Calculated properties

Compound  Case  Method  Remark  Result
SiH₂Cl₂ on unpassivated GaAs(110)  molecular adsorption, coverage 0.74 nm⁻²  r2SCAN+rVV10  at best metastable, as a reacted form is lower in r2SCAN+rVV10  d_min(Cl_ads-Ga_surf) 2.87 Å; maximum adsorption-induced Si–Cl bond length change 0.036 Å; maximum adsorption-induced Si–H bond length change -0.005 Å
HCl on unpassivated GaSb(110)  molecular adsorption, coverage 0.63 nm⁻²  r2SCAN+rVV10  -  d_min(Cl_ads-Ga_surf) 2.75 Å; maximum adsorption-induced Cl–H bond length change 0.065 Å